Calculated properties

With MACE-MPA-0 (machine-learned potential), we obtain for Cu₂AlGaO₄ (P3̄m1) a V/N of 10.9 Å^3/atom.